Q: What does r2SCAN+rVV10 on r2SCAN geometries give for (10-10) cleavage through a layer of interstitial Cu in GaN (gallium(III) nitride) in No. 186 (wurtzite, 1.51 Cu atoms/nm² (1 per 4 primitive surface cells), charge-neutral supercell, cleaved across an interlayer spacing of 1.84 Å, both faces terminated by Ga and N) (remark: not checked against measurements)?
A: The change in rigid work of separation per Cu atom relative to the pure crystal is -3.52 eV, the rigid-block cohesive strength estimated at the separation of maximum traction in r2SCAN is 32.2 GPa and the relative change in cohesive strength vs. the pure crystal (estimated at the r2SCAN peak-stress separation) is -16.5 %.